Calculated properties

Formula  Symmetry  System  Functional  Remark  Highest-frequency Γ mode without LO–TO splitting [cm⁻¹]
Ag2Te2S  C2/m  -  DFT (PBEsol)  without LO-TO splitting  284
CuGaSeTe  I2₁2₁2₁  under biaxial strain of +2.4% in the (100) plane  DFT (PBEsol)  without LO-TO splitting  216
Sn2Cd3SeTe4  R-3m  on the lattice of Sn2Ge3SeTe4  rVV10  without LO-TO splitting  129
Cd₄ZnSe₂Te₃  Imm2  -  r2SCAN meta-GGA  without LO-TO splitting  187
stannite-type Cu₂HgSnTe₄  -  -  DFT-LDA  without LO-TO splitting  189
Cu10SnGe  C2/m  -  r2SCAN meta-GGA  without LO-TO splitting  240
Ti₃Cu  Pm3̄n  in the unit cell of Ti₃Au  HISS+SOC  without LO-TO splitting  298
Sn₂TaSe₄Te₂  C2/m  under biaxial strain of +0.5% in the (001) plane  r²SCAN+D3(BJ)  without LO-TO splitting  217
NaLi₂BiBr₆  R3̄  -  r²SCAN+D3(BJ)-ATM  without LO-TO splitting  258
Zr₂Pt₂GeSn  R3m  in the unit cell of Ti₂Pt₂GeSn  DFT (PBEsol)  without LO-TO splitting  268
ordered Ba₀.₅Ca₀.₅Se  P6₃/mmc  -  DFT-LDA  without LO-TO splitting  250
InAl₂NAs₂  Imm2  under biaxial strain of -1.5% in the (100) plane  r2SCAN meta-GGA  without LO-TO splitting  746